Calculated properties

vdW-DF gives the (001) surface plane of barium magnesium oxide (BaMgO2) (Pnma, #62) (12.0 Å film) an ionisation energy of 4.46 eV.
GW (G₀W₀@r2SCAN) predicts that Ga-site Pb in barium strontium gallium oxide (BaSrGa4O8) (Imm2, #44) (1 in 8) has a theoretical energy of the lowest unoccupied state relative to the highest occupied state of 2.009 eV.
HISS predicts that I-site Se (4-fold site) in rubidium lithium iodide (Rb3Li2I5) (Immm, #71) (1 in 25) has a theoretical maximum gap around the Fermi energy of 2.649 eV, a theoretical energy of the lowest unoccupied state relative to the highest occupied state of 2.028 eV, a cell spin magnetic moment of 1 μ_B and a maximum local spin moment of 0.549 μ_B.
HSE06 predicts that a slab cut parallel to the (110) plane of Ta-Rh compound Ta4Rh (about 10 Å thick ({310} on the underlying cubic axes)) has a work function of 4.05 eV.
HSE06 predicts that the (010) surface plane of Ca-Bi compound Ca2Bi3 (C2/m, #12) (9.0 Å film) has a N(E) within ~0.2 eV of E_F of 0.411 states/eV per atom.
r2SCAN+SOC gives the Y-Pt-Zn compound YPt2Zn (P4/mmm, #123) a N(E) within ~0.4 eV of E_F of 0.240 states/eV per atom.
HSE06 predicts that In-site Zn (next to 4 As) in As3In5S3 (Pm, #6) (1 in 15) has a substitutional energy of 0.91 eV.
PBEsol gives the (10-10) surface of Ru2CoAl3 (P-3m1) (10.8 Å film) a work function of 4.59 eV.
r2SCAN-L gives SbVO4 (I41md) a maximum local spin moment of 1.816 μ_B.
r2SCAN+rVV10 gives the Ba-Ca-Pd compound BaCa4Pd5 (P4/mmm, #123) a N(E) within ~0.4 eV of E_F of 0.334 states/eV per atom.
r2SCAN gives the (100) surface plane of lanthanum bismuth nitride (La7Bi3N2) (Cmmm, #65) (7.7 Å film) a N(E) within ~0.2 eV of E_F of 0.901 states/eV per atom.
LDA predicts that a neutral Cl vacancy in a sheet of CaPb2O2Cl2 (35-atom cell) (remark: doubtful) has an electron affinity of 3.72 eV.